Calculated properties

amorphous In-Ga oxide (In:Ga = 1:5), O atom (bonded to 3 Ga; 3.69 Å from the defect) at an O vacancy holding one H (charge +1; as H on metal; the missing O was bonded to 4 Ga; nearest metals Ga at 1.9 Å, Ga at 2.1 Å, Ga at 2.5 Å, Ga at 2.7 Å and Ga at 3.0 Å); r2SCAN meta-GGA (remark: such values missed their lab check; a learned potential made the glass; the structure isn't a minimum in HSE06; includes a lasting rearrangement of the glass); ¹⁷O NMR quadrupolar coupling parameter C_Q: 4.24 MHz; asymmetry parameter η of the electric field gradient tensor: 0.49
amorphous Si2N2O with surface concentrations [NH2] = 1.7 nm⁻², [OH] = 3.4 nm⁻² and [NH] = 3.4 nm⁻², etch step (*NH)(*O)SiF2 + HF(g) + H2O(g) → (*NH)SiF3 + *OH + H2O(g) (HF breaking the Si-O back bond, with H2O as the proton's relay; once the site has reacted with 1 HF), at the Si initially bonded to F at 1.58 and 1.60 Å, O at 1.62 Å and N at 1.68 Å, breaking its 1.62 Å bond, 1.18 nm² cell; RPBE//r²SCAN+rVV10 (remark: not checked against measurements; one patch of a glass that a learned potential made; one site of one small amorphous model; the surface is metastable, as it has a lower form); coadsorption energy E_coads of both reactant molecules (negative = bound): -0.92 eV; ΔEr for the most favorable site identified (isolated reactants → isolated products): -0.83 eV
CoCp(CO)2 adsorbed on bare hexagonal La2O3(0001), coverage 0.83 per nm², intact; RPBE-D3//r²SCAN+rVV10 (remark: not checked against measurements); adsorption energy (negative if bound): -0.46 eV
adsorbate-free Ir(111), surface Ir atom (bonded to 9 Ir, and to W of the adsorbate; level with the adsorbate-free surface's top heavy atom) beside the adsorbed product of the step W(CO)6 → W(CO)5* + CO*, surface coverage 0.98 nm⁻²; PBEsol ΔSCF on r²SCAN+rVV10 geometries (remark: its lab check passed, but had no case like this; the product may have lower forms); Ir 4f7/2 binding energy (referenced to the Fermi level, calibrated to one measured line): 60.43 eV; Ir 4f7/2 BE shift from the substrate signal: -0.38 eV
added Ni atom in a-TiSi2O6, q = 0, average of the lowest-energy sites of the cells; r2SCAN meta-GGA (remark: this method missed its lab check; a learned potential made the glass; an electronic state is unsure); nearest-neighbor distance of Ni: 1.77 Å
In-Ga-Zn oxide (amorphous, 1:1:4 metal atomic ratio), O atom (bonded to 2 In and 2 Zn; 2.49 Å from the defect) at interstitial H (charge -1; as a hydroxyl; nearest metals Zn at 2.5 Å, In at 2.6 Å, Zn at 2.9 Å, In at 2.9 Å and Zn at 3.4 Å); HSE06 on r²SCAN geometries (remark: such values missed their lab check; a learned potential made the glass; metals trap two of the electrons, and in HSE06 such forms are almost never as stable as charge +1; includes a lasting rearrangement of the glass); ¹⁷O NMR quadrupolar coupling parameter C_Q: -2.79 MHz
amorphous Ga-Zn oxide (Ga:Zn = 1:1), O atom (bonded to 1 Ga and 2 Zn; 3.20 Å from the defect) at interstitial H (charge -1; as a hydroxyl; nearest metals Zn at 2.3 Å, Zn at 2.5 Å, Zn at 2.6 Å, Zn at 2.6 Å and Ga at 2.8 Å); HSE06 on r²SCAN geometries (remark: such values missed their lab check; a learned potential made the glass; metals trap two of the electrons); ¹⁷O NMR quadrupolar coupling parameter C_Q: 4.19 MHz
gaseous As(OMe)3, name: trimethoxyarsine; G0W0@ωB97X-D3(BJ)//ωB97X-D3(BJ); binding energy of the occupied level numbered 7 from the HOMO, degenerate sets counted once: 14.9 eV; binding energy of the occupied level numbered 8 from the HOMO, degenerate sets counted once: 15.2 eV; binding energy of the occupied level numbered 9 from the HOMO, degenerate sets counted once: 15.4 eV; binding energy of the occupied level numbered 10 from the HOMO, degenerate sets counted once: 15.8 eV; binding energy of the occupied level numbered 11 from the HOMO, degenerate sets counted once: 16.4 eV; binding energy of the occupied level numbered 12 from the HOMO, degenerate sets counted once: 19.2 eV
bixbyite indium oxide (space group #206), As_{O} defect, q = +3, As displaced from the lattice site on relaxation, similar to a vacancy–interstitial complex, without phonon–carrier scattering; PBEsol (partly with r²SCAN force constants) + T-matrix and Boltzmann transport (remark: the same calculation in r2SCAN missed its lab check on dopants that give free carriers; the defect's scattering is probably a little low); phononic thermal conductivity at 300 K with 1 × 10¹⁷ defects per cubic centimeter: 12.8 W/(m K); kL (300 K, defect conc. 1e18 cm⁻³): 12.6 W/(m K); 300 K lattice thermal conductivity at a defect density of 1E19 cm-3: 11.2 W/(m K); 300 K lattice thermal conductivity at a defect density of 1E20 cm-3: 6.97 W/(m K)
bare Ag(111), ordered monolayer of the phosphonic acid C11H25O3P (R-PO(OH)2 → RPO3H* + ½ H2, R = undecyl); rev-vdW-DF2 (remark: this kind of calculation missed its lab check); packing density with the lowest energy per molecule among 3.47, 3.97 and 4.63: 3.97 molecules/nm²
reactant-side complex (gas-phase ligand exchange, Ru(CH3)F4 + Al(CH3)3 → Ru(CH3)2F3 + Al(CH3)2F), S = 3/2; PBE0-D3(BJ)//ωB97X-D3(BJ) (remark: not checked against measurements); enthalpy relative to the separated reactants at 298 K: -99.0 kJ/mol
rutile germanium dioxide (space group #136), H_{i}-Ga_{Ge}, charge 0, atom: Ga with 6 O at 1.88 to 2.06 Å, part of the defect; r2SCAN meta-GGA; Ga Bader charge q (ground state): 2.04 e
bare Co(0001) substrate, ordered monolayer of the carboxylic acid C12H24O3 (R-COOH → RCOO* + ½ H2, R = 11-hydroxyundecyl), coverage 5.44 molecules nm⁻², 2 per surface cell; r²SCAN+rVV10 on rev-vdW-DF2 geometries (remark: this kind of calculation missed its lab check; such changes were mostly too negative); work function difference (coated minus uncoated): -1.17 eV
Cu2O (space group Pn-3m), Cl on O's site next to a vacancy of Cu, in its lowest form at each charge; DD-r²SCAN (remark: the supercell may bias an open shell's anisotropy; not checked against measurements); lowest diagonal component of the elastic dipole tensor in its principal axes, for charge state -1 and a Fermi level at the valence band edge (positive if it swells the crystal): -6.0 eV; middle of the three eigenvalues of the elastic dipole P, charge state q = -1, Fermi level pinned at the VBM, P > 0 for expansion: -6.0 eV; largest elastic dipole eigenvalue at charge -1, Fermi energy at the valence-band maximum (positive if the lattice expands): -3.4 eV
low-cristobalite SiO2(101) with 4.9 single silanol groups per square nanometre, reaction O-Ni(acac)* + H2S → O-Ni(SH)* + Hacac (co-reactant's ligand exchange; following O-H* + Ni(acac)2 → O-Ni(acac)* + Hacac; the grafted Ni is bonded to one O and one OH of the surface), surface supercell of 1.63 nm²; transition-state theory on rev-vdW-DF2//r²SCAN+rVV10 (remark: r2SCAN+rVV10 missed its lab check on barriers; the products lie above the transition state); common logarithm of the barrier-crossing frequency per free site, in s⁻¹, from the gas at 1 Torr and 200 °C: 4.4; common logarithm of the barrier-crossing frequency per free site, in s⁻¹, from the gas at 1 Torr and 300 °C: 4.0; common logarithm of the barrier-crossing frequency per free site, in s⁻¹, from the gas at 1 Torr and 400 °C: 3.7; log10 k (s⁻¹) for barrier crossing from the adsorbed state, 100 °C: 10.5; log10 k (s⁻¹) for barrier crossing from the adsorbed state, 200 °C: 10.9; log10 k (s⁻¹) for barrier crossing from the adsorbed state, 300 °C: 11.1
a free-standing (101) film of 8 cation layers cut from polar orthorhombic (Pca21) HfO2, polar axis c, with 1 × (O replaced by 2 Cl) on each face per 36 Å² cell; r²SCAN+rVV10 (remark: not checked against measurements; it may have no barrier to the lower form; only metastable); cation layer 1–2 spacing (numbering from the +P face): 1.599 Å; cation layer 2–3 spacing (numbering from the +P face): 1.885 Å; cation layer 3–4 spacing (numbering from the +P face): 1.874 Å; cation layer 4–5 spacing (numbering from the +P face): 1.841 Å; cation layer 5–6 spacing (numbering from the +P face): 1.819 Å; cation layer 6–7 spacing (numbering from the +P face): 1.921 Å